Computed values

AlNbO4 (I41md), +0.75% shear strain between [001] and [100] / WC / computed smallest valence-to-conduction band gap at the same k-point: 2.148 eV
GeSi3 (Cmcm) / DFT (LDA) / atomic volume: 20 Å3/atom
La3RuZn2 intermetallic (P4/mmm, tetragonal) / hybrid DFT (HSE06) / computed energy band gap: 0.0 eV
PtAg3 intermetallic (Pm-3m, cubic), at a pressure of 2 GPa / hybrid DFT (HSE06) / average Fermi velocity: 10.44 10⁵ m/s